Computed values

With scalar-relativistic r2SCAN, we obtain for a free pair of neutral gallium and platinum atoms (lowest electronic state located, positive if the negative end points away from Pt) an electric dipole moment at an internuclear distance of 1.4 Å of -0.84 D, an electric dipole moment at an internuclear distance of 1.5 Å of -0.78 D, an electric dipole moment at an internuclear distance of 1.6 Å of -0.73 D, an electric dipole moment at an internuclear distance of 1.8 Å of -0.68 D and an electric dipole moment at an internuclear distance of 2 Å of -0.70 D.
With ωB97X-D3(BJ), we obtain for gaseous Ti(HCOO)I3 a μ_tot of 2.22 D.
Calculations on gaseous CuCl(SMe2) (name: chloro(dimethyl sulfide)copper) with ωB97M-V without VV10//ωB97X-D3(BJ) yield a μ_tot of 8.54 D.
Calculations on gaseous [BH2(NMe2)]2 with PBE0-D3(BJ) yield a molecular dipole of 0.51 D, a highest occupied molecular orbital eigenvalue, ε_HOMO of -7.52 eV, a calculated HOMO-LUMO energy gap of 7.36 eV, an E_ZPE of 566.6 kJ/mol, a standard molar entropy at 298 K of 380 J/(mol K) and a strongest IR band position (harmonic) of 2546 cm-1.
With scalar-relativistic r2SCAN, we obtain for a free pair of neutral lithium and titanium atoms (lowest electronic state located, positive if the negative end points away from Ti) an electric dipole moment at an internuclear distance of 1.3 Å of 0.93 D, an electric dipole moment at an internuclear distance of 1.4 Å of 0.32 D, an electric dipole moment at an internuclear distance of 1.5 Å of -0.31 D, an electric dipole moment at an internuclear distance of 1.6 Å of -0.88 D, an electric dipole moment at an internuclear distance of 1.8 Å of -1.70 D and an electric dipole moment at an internuclear distance of 2 Å of -2.04 D.
Calculations on gaseous Ga3(C6H14Sb)3(Me)6 (C6H14Sb has SMILES C[CH](C)[Sb-][CH](C)C) (from the crystal with space group P21/c, 4 formula units per primitive cell) with rev-vdW-DF2 yield a total dipole moment μ_tot of 0.92 D, a mean bond length ⟨d(Ga–C)⟩ of 1.998 Å and a mean bond length ⟨d(Ga–Sb)⟩ of 2.718 Å.
Calculations on a free pair of neutral nitrogen and silver atoms (lowest electronic state located, positive if the negative end points away from Ag) with scalar-relativistic r2SCAN yield an electric dipole moment at an internuclear distance of 0.45 Å of -0.27 D, an electric dipole moment at an internuclear distance of 0.5 Å of -3.68 D, an electric dipole moment at an internuclear distance of 0.6 Å of -2.58 D, an electric dipole moment at an internuclear distance of 0.7 Å of -2.60 D, an electric dipole moment at an internuclear distance of 0.8 Å of -2.55 D and an electric dipole moment at an internuclear distance of 0.9 Å of -2.25 D.
Calculations on gaseous Ti(CH2Ph)(NMe2)3 with PBE0-D3(BJ) yield a molecular dipole of 2.33 D, a highest occupied molecular orbital eigenvalue, ε_HOMO of -5.61 eV, a calculated HOMO-LUMO energy gap of 4.99 eV, an E_ZPE of 953.0 kJ/mol, a standard molar entropy at 298 K of 636 J/(mol K) and a strongest IR band position (harmonic) of 2975 cm-1.
Calculations on gaseous TiCl(OiPr)3 with PBE0-D3(BJ) yield a molecular dipole of 4.15 D, a highest occupied molecular orbital eigenvalue, ε_HOMO of -7.94 eV, a calculated HOMO-LUMO energy gap of 6.86 eV, an E_ZPE of 778.2 kJ/mol, a standard molar entropy at 298 K of 626 J/(mol K) and a strongest IR band position (harmonic) of 1166 cm-1.
Calculations on gaseous Hf(OSiH2OSiH2OH)Cp2Cl with ωB97X-D3(BJ) yield a μ_tot of 5.31 D.
Calculations on gaseous SiMe3(nPr) (name: trimethyl(propyl)silane) with ωB97M-V without VV10//ωB97X-D3(BJ) yield a μ_tot of 0.02 D.
Calculations on a free pair of neutral zinc and tantalum atoms (lowest electronic state located, positive if the negative end points away from Ta) with scalar-relativistic r2SCAN yield an electric dipole moment at an internuclear distance of 2.4 Å of 1.30 D and an electric dipole moment at an internuclear distance of 2.6 Å of 1.22 D.
Calculations on gaseous Ti(C5Me5)(OMe)3 (name: trimethoxo(pentamethylcyclopentadienyl)titanium) with ωB97M-V without VV10//ωB97X-D3(BJ) yield a μ_tot of 1.53 D.
With PBE0-D3(BJ), we obtain for gaseous Ru(EtCp)2 a molecular dipole of 0.52 D, a highest occupied molecular orbital eigenvalue, ε_HOMO of -5.86 eV, a calculated HOMO-LUMO energy gap of 5.69 eV, an E_ZPE of 742.2 kJ/mol, a standard molar entropy at 298 K of 488 J/(mol K) and a strongest IR band position (harmonic) of 3128 cm-1.
Calculations on gaseous ZnMe with PBE0-D3(BJ) yield a molecular dipole of 0.25 D, a highest occupied molecular orbital eigenvalue, ε_HOMO of -5.12 eV, a calculated HOMO-LUMO energy gap of 2.98 eV, an E_ZPE of 89.6 kJ/mol, a standard molar entropy at 298 K of 254 J/(mol K) and a strongest IR band position (harmonic) of 3048 cm-1.
With PBE0-D3(BJ), we obtain for gaseous [ScCl3]2 a molecular dipole of 0.01 D, a highest occupied molecular orbital eigenvalue, ε_HOMO of -9.41 eV, a calculated HOMO-LUMO energy gap of 5.99 eV, an E_ZPE of 22.5 kJ/mol, a standard molar entropy at 298 K of 488 J/(mol K) and a strongest IR band position (harmonic) of 483 cm-1.
Calculations on gaseous SnMeF2 (name: difluoro(methyl)tin) with ωB97M-V without VV10//ωB97X-D3(BJ) yield a μ_tot of 4.14 D.
With ωB97X-D3(BJ), we obtain for gaseous CH3N(CH3)SiH2OSiH2OSiH2OSiH2OH a μ_tot of 2.85 D.
Calculations on gaseous Pd(C8H11O2)2 (C8H11O2 has SMILES CC(=O)C1=C([O-])CCCC1) (from the crystal with space group Pbca, 4 formula units per primitive cell) with rev-vdW-DF2 yield a total dipole moment μ_tot of 0.00 D and a mean bond length ⟨d(Pd–O)⟩ of 1.980 Å.
With ωB97M-V without VV10//ωB97X-D3(BJ), we obtain for gaseous SeF6 (name: selenium hexafluoride) a μ_tot of 0.00 D.
With ωB97M-V without VV10//ωB97X-D3(BJ), we obtain for gaseous WHCl (name: chlorohydridotungsten) a μ_tot of 2.45 D.
With PBE0-D3(BJ), we obtain for gaseous Ca(OEt)2 a molecular dipole of 0.28 D, a highest occupied molecular orbital eigenvalue, ε_HOMO of -6.49 eV, a calculated HOMO-LUMO energy gap of 5.22 eV, an E_ZPE of 362.8 kJ/mol, a standard molar entropy at 298 K of 443 J/(mol K) and a strongest IR band position (harmonic) of 1203 cm-1.
Calculations on a free pair of neutral chromium and zirconium atoms (lowest electronic state located, positive if the negative end points away from Zr) with scalar-relativistic r2SCAN yield an electric dipole moment at an internuclear distance of 0.6 Å of -4.96 D, an electric dipole moment at an internuclear distance of 0.7 Å of -3.59 D, an electric dipole moment at an internuclear distance of 0.8 Å of -0.48 D, an electric dipole moment at an internuclear distance of 0.9 Å of 0.29 D, an electric dipole moment at an internuclear distance of 1 Å of 0.39 D and an electric dipole moment at an internuclear distance of 1.1 Å of 0.29 D.
Calculations on gaseous B3N3H12 (SMILES [BH2-]1[NH2+][BH2-][NH2+][BH2-][NH2+]1) (from the crystal with space group Pbcm, 4 formula units per primitive cell) with rev-vdW-DF2 yield a total dipole moment μ_tot of 3.70 D, a harmonic frequency of the softest vibrational mode of 164 cm-1 and a mean bond length ⟨d(B–N)⟩ of 1.592 Å.